Task: estimate the PET-MAD, by classical dynamics at 300 K result for B-tantalum pentoxide (#15) (temperature: 1200).
Answer: linear thermal expansion at 300 K in dynamics under a universal potential 6.0 10⁻⁶/K